Within optB88-vdW, an atomically thin sheet of PtSSe (#164) (layer number N = 1) is found to have a cleavage energy of 0.5 J/m2.
Within r²SCAN+D3(BJ), an atomically thin sheet of Bi2CaS4 (#166) (2-layer slab) is found to have a cleavage energy of 0.3 J/m2.
An atomically thin sheet of MoReS3Te (#31) (4-layer slab) was studied in r²SCAN+D3(BJ), where its cleavage energy equals 0.5 J/m2.
A sheet of HfSeH2 (R-3m) (3 layers) was studied in MACE-MPA-0+D3(BJ) (machine-learned potential), where its cleavage energy equals 0.7 J/m2.